Simulation summary

When the Ge-Ge pair (Ge_Al–Ge_Al) in aluminum nitride (charge -1, spin 1/2, about Cs symmetry, nucleus: N with 3 Al at 1.81 to 1.93 Å and 1 Ge at 1.88 Å, 1.88 Å from the atom with the most spin) is calculated with r2SCAN on HSE06 geometries (remark: this charge is never the stable one; in a test radical the isotropic part was over 25% off the all-electron value), the isotropic part of the nitrogen-14 hyperfine tensor is 23.9 MHz and the dipolar hyperfine coupling T of ¹⁴N (A∥ = A_iso + 2T) is 5.56 MHz.
When the B-N pair (B_N–N_B) in h-boron nitride (at the measured lattice, charge +1, spin 1/2, about Cs symmetry, nucleus: N with 3 B at 1.44 to 1.50 Å, 2.65 Å from the atom with the most spin) is calculated with PBEsol on HSE06 geometries, the isotropic part of the nitrogen-14 hyperfine tensor is 1.30 MHz, the dipolar hyperfine coupling T of ¹⁴N (A∥ = A_iso + 2T) is 2.81 MHz, the ¹⁴N quadrupole coupling constant e²qQ/h is 0.11 MHz and the Voronoi spin population of the atom is 0.054 electrons.
When the Ca-Si pair (Ca_Ga–Si_Ga) in gallium(III) nitride (charge +1, spin 1/2, about C1 symmetry, nucleus: N with 3 Ga at 1.96 to 1.98 Å and 1 Ca at 2.26 Å, with the most spin) is calculated with PBEsol on HSE06 geometries, the isotropic part of the nitrogen-14 hyperfine tensor is 13.3 MHz, the dipolar hyperfine coupling T of ¹⁴N (A∥ = A_iso + 2T) is 18.9 MHz, the ¹⁴N quadrupole coupling constant e²qQ/h is 0.60 MHz and the Voronoi spin population of the atom is 0.409 electrons.
When interstitial Ag in β-Si3N4 [P63/m] (charge 0, spin 1/2, about C3h symmetry, nucleus: N with 3 Si at 1.73 to 1.74 Å, 5.98 Å from the atom with the most spin, mean of 6 alike) is calculated with r2SCAN on HSE06 geometries (remark: in a test radical the isotropic part was over 25% off the all-electron value), the isotropic part of the nitrogen-14 hyperfine tensor is 1.41 MHz and the dipolar hyperfine coupling T of ¹⁴N (A∥ = A_iso + 2T) is 0.08 MHz.